DFT results

When a free pair of neutral silicon and xenon atoms (lowest state found, head-on (180° c.m. scattering), c.m. energies) is calculated with scalar-relativistic MP2 (remark: not checked against measurements), the distance of closest approach (at 1 eV) is 2.327 Å, the distance of closest approach (at 3 eV) is 2.063 Å, the distance of closest approach (at 10 eV) is 1.751 Å, the distance of closest approach (at 30 eV) is 1.455 Å, the distance of closest approach (at 100 eV) is 1.109 Å and the distance of closest approach (at 300 eV) is 0.818 Å.
When a free pair of neutral titanium and krypton atoms (lowest state found, head-on (180° c.m. scattering), c.m. energies) is calculated with scalar-relativistic LDA (remark: not checked against measurements), the distance of closest approach (at 1000 eV) is 0.552 Å and the distance of closest approach (at 3000 eV) is 0.3834 Å.
When a free pair of neutral sulfur and rubidium atoms (lowest state found, head-on (180° c.m. scattering), c.m. energies) is calculated with scalar-relativistic CCSD(T) (remark: not checked against measurements), the distance of closest approach (at 1 eV) is 2.013 Å, the distance of closest approach (at 3 eV) is 1.883 Å, the distance of closest approach (at 10 eV) is 1.634 Å, the distance of closest approach (at 30 eV) is 1.345 Å, the distance of closest approach (at 100 eV) is 1.053 Å and the distance of closest approach (at 300 eV) is 0.776 Å.
When a free pair of neutral aluminum and chlorine atoms (lowest state found, head-on (180° c.m. scattering), c.m. energies) is calculated with scalar-relativistic LDA (remark: not checked against measurements), the distance of closest approach (at 1 eV) is 1.520 Å, the distance of closest approach (at 3 eV) is 1.471 Å, the distance of closest approach (at 10 eV) is 1.350 Å, the distance of closest approach (at 30 eV) is 1.163 Å, the distance of closest approach (at 100 eV) is 0.870 Å and the distance of closest approach (at 300 eV) is 0.620 Å.
We ran scalar-relativistic LDA on a free pair of neutral bromine and strontium atoms (lowest state found, head-on (180° c.m. scattering), c.m. energies) (remark: not checked against measurements) and found that its distance of closest approach (at 1000 eV) is 0.623 Å and its distance of closest approach (at 3000 eV) is 0.4413 Å.
We ran scalar-relativistic Hartree-Fock on a free pair of neutral copper and tin atoms (lowest state found, head-on (180° c.m. scattering), c.m. energies) (remark: not checked against measurements) and found that its distance of closest approach (at 1 eV) is 2.043 Å, its distance of closest approach (at 3 eV) is 1.867 Å, its distance of closest approach (at 10 eV) is 1.614 Å, its distance of closest approach (at 30 eV) is 1.368 Å, its distance of closest approach (at 100 eV) is 1.106 Å and its distance of closest approach (at 300 eV) is 0.870 Å.
We ran scalar-relativistic LDA on a free pair of neutral germanium and platinum atoms (lowest state found, head-on (180° c.m. scattering), c.m. energies) (remark: not checked against measurements; lacks spin-orbit coupling, which matters here) and found that its distance of closest approach (at 1 eV) is 1.653 Å, its distance of closest approach (at 3 eV) is 1.613 Å, its distance of closest approach (at 10 eV) is 1.513 Å, its distance of closest approach (at 30 eV) is 1.357 Å, its distance of closest approach (at 100 eV) is 1.133 Å and its distance of closest approach (at 300 eV) is 0.905 Å.
When a free pair of neutral chromium and iridium atoms (lowest state found, head-on (180° c.m. scattering), c.m. energies) is calculated with scalar-relativistic MP2 (remark: not checked against measurements; lacks spin-orbit coupling, which matters here), the distance of closest approach (at 100 eV) is 1.052 Å.